DFT results

Compound; Space group; Case; Method; Result; experiment
K2NaAlAs2; Ibam, No. 72; -; r2SCAN+rVV10; net spin moment 0.00 Bohr magnetons per atom; -
Cu16CoMo7O32; P1, No. 1; -; DFT-r2SCAN; bulk modulus K 47 GPa; -
Ca7Hg(O2)8; P1; (011) surface; DFT-r2SCAN; surface energy γ 0.65 J/m²; -
ZrVGe; I4/mmm; (001) surface; DFT-r2SCAN; surface energy γ 1.84 J/m²; -
Al2CTe; I-42d, No. 122; -; r2SCAN+rVV10; "rigidity modulus 60 GPa; Young's modulus 148 GPa"; -
PdCu3Ga8; Pm-3m, No. 221; -; DFT-r2SCAN; net spin moment 0.00 Bohr magnetons per atom; -
Y4Se3S; R-3m, No. 166; -; DFT-r2SCAN; atomic volume 23.3 Å³/atom; -
NaRh4Ge6; I-42m, No. 121; -; DFT-r2SCAN; net spin moment 0.00 Bohr magnetons per atom; -
Ra2CuScO4(102) surface; P4/mmm, No. 123; -; DFT-r2SCAN; surface energy γ 0.98 J/m²; -
Ca3Ag2Cl8; C2/m; -; DFT-HSE06; calculated lowest direct bandgap 4.87 eV; -
ScSbS3; R3m, No. 160; -; r2SCAN+D4; calculated VBM–CBM gap 1.48 eV; -
double perovskite Sr2AlTaO6; -; -; derived from HSE06, and from the study of doping limits (r2SCAN, against HSE06's band edges); separation of the n-type and p-type Fermi-level pinning energies 3.72 eV; -
MgCd3Se4; P-43m; -; r2SCAN+rVV10; atomic volume 27.8 Å³/atom; -
Ca3V2O8; C2/m, No. 12; -; DFT-r2SCAN; formation energy from the elements -3.09 eV per atom; Ca3V2O8 (R3c): formation enthalpy -3782.5 kJ/mol, or -3.0156 eV/atom (298 K)
AuGeTe; Pbcn; -; r2SCAN+D4; atomic volume 26.2 Å³/atom; -
K2SiP2; Ibam, No. 72; -; r2SCAN+rVV10; atomic volume 26.6 Å³/atom; -
HfTiRu2(101) surface; P4/mmm, No. 123; -; DFT-r2SCAN; surface energy γ 2.80 J/m²; -
Lu16O16TeSe7; C2/m; -; r2SCANh; net spin moment 0.00 Bohr magnetons per atom; -
Cu2ZrTe3; C2/m, No. 12; -; r2SCAN+rVV10; atomic volume 24.8 Å³/atom; -
PdV2O6; P-1; -; DFT-r2SCAN; formation energy from the elements -2.04 eV per atom; -
SrPbS2; P4/nmm, No. 129; -; DFT-r2SCAN; "theoretical density 5.49 g/cm³; cohesive energy 4.19 eV per atom"; -
CsNiFeF6; Imma, No. 74; ion: F, by: vacancy, directions: 3; a learned potential (on structures that it relaxed and DFT didn't); activation energy for fluorine migration in all three dimensions by the vacancy mechanism, from a machine-learned interatomic potential 0.756 eV; -
Y5Ge4(010) surface; Cmce, No. 64; -; DFT-r2SCAN; workfunction 2.95 eV; -
Rb2CdSnTe4; I-42m; (301) surface; r2SCAN+rVV10; surface energy γ 0.39 J/m²; -